* monoclinic ordered Sn0.25Si1.25Ge0.5C (space group No. 6): SCAN (remark: doubtful: it includes the strain energy of another functional's geometry) alloy formation enthalpy from the Pm parent compounds SnSi5Ge6 and SnSi5C6 393.1 meV per atom